Calculated properties

formula; symmetry; case; theory; cubic forces at classical thermal displacements percent of harmonic; four phonon percent of heat carrying phonons scattering; tunnelling percent of conductivity
Sc3AsTe3; P21/m; at 300 K; r2SCAN+rVV10; 18; 5; 3
Ag₂InAlTe₄; No. 82; at 300 K; r2SCAN+rVV10; 22; 28; 5
Mg2Cd3TeS4; I-4m2; at 300 K; r2SCAN+rVV10; 23; 21; 3
α-RuP₄; No. 14; at 600 K; r2SCAN; 17; 7; 2
RuAsP; No. 10; at 300 K; r2SCAN; 12; 3; 0.00
V2O5; C2/m; at 600 K; r2SCAN+rVV10; 22; 20; 15
Bi₂FeSnO₆; No. 14; at 300 K; r2SCAN+U; 16; 24; 30
MgCoTeO₆; No. 163; at 600 K; r2SCAN+U; 19; 5; 12
Zn₂SiO₄-II; -; at 300 K; r2SCAN; 15; 6; 2
Cu2GaAlS4; I-4; at 600 K; r2SCAN; 28; 23; 6
Mg₂ZnP₂; No. 156; at 300 K; r2SCAN; 21; 11; 12
Nd₂AlO₃N; No. 107; at 300 K; r2SCAN; 11; 8; 4